tetragonal TaV5W4 [No. 123], (110) surface plane, 8.7 Å thick by DFT-PBEsol => surface energy 3.03 J/m²
InGa3Se3S [Pm] by DFT (LDA) => hole mass (harmonic mean over directions) 0.219 m_e
monoclinic Mo2VSe5Te [No. 8] by DFT-r2SCAN => density of states within about 0.2 eV of the Fermi level 0.131 states/eV per atom, spin polarisation near the Fermi level -38.65 %, largest spin moment on one atom 0.890 μB
Sc2Zr3Zn2 [R3m], (11-20) surface, 4.8 Å film by r²SCAN+SOC (remark: doubtful: the average over energy may be far from the value at the Fermi level itself, and can even change the other way) => density of states within about 0.2 eV of the Fermi level 1.217 states/eV per atom
trigonal Nb2WSi3C6 [No. 156] by DFT-r2SCAN => density of states within about 0.4 eV of the Fermi level 0.266 states/eV per atom
monoclinic Sc4Rh8Zn2InGe [No. 12] by DFT-PBEsol => volume 14.9 Å³ per atom
cubic Sc2Pd [No. 227], magnesium dopant on a scandium site (14-fold site), 1 of 16 replaced by DFT-HSE06 => computed gap between filled and empty levels 0.000 eV
LaCrCl5F [I4mm] by DFT-PBEsol => net magnetic moment 0.38 μB per atom